DFT results

| crystal | symmetry | case | method | result |
|---|---|---|---|---|
| Ag2Co2TiSe6 | P-31m | - | PBEsol+DMFT | largest lasting moment of a d shell in the paramagnet 0.072 μB; largest instantaneous moment of a d shell 1.475 μB |
| As1 Fe2 Ni9 | #123 | 5 GPa | PBEsol+DMFT | largest lasting moment of a d shell in the paramagnet 2.504 μB; largest instantaneous moment of a d shell 2.732 μB |
| 1T''-vanadium ditelluride | #12 | +3.6% shear, axes [100] and [010] | PBEsol+DMFT | largest lasting moment of a d shell in the paramagnet 0.912 μB; largest instantaneous moment of a d shell 2.115 μB; mass enhancement of the quasiparticles 1.652 |
| ZnV2O4 | I41/amd | - | PBEsol+DMFT | largest lasting moment of a d shell in the paramagnet 1.890 μB; largest instantaneous moment of a d shell 2.131 μB |